KGaH (R-3m) by PBEsol → atomic volume 21.1 A^3/atom
ordered MoGe0.5Si1.5 (Amm2) by r2SCAN → atomic volume 13.8 A^3/atom
Al2H5F (C2) by PBEsol → atomic volume 8.8 A^3/atom
MnPtNi4 (P2/m) by r2SCAN+rVV10 → atomic volume 11.8 A^3/atom